Simulation summary

Q: What does r2SCAN give for interstitial H in non-crystalline In-Sn oxide of metal ratio In:Sn = 9:1 (153-atom supercell, sample 2) (remark: a learned potential made the glass; not checked against measurements; the RPA puts such levels lower in energy)?
A: The thermodynamic transition level (+1/-1) below EC (most favorable site per charge state, only hydride configurations at q = -1) is -1.51 eV.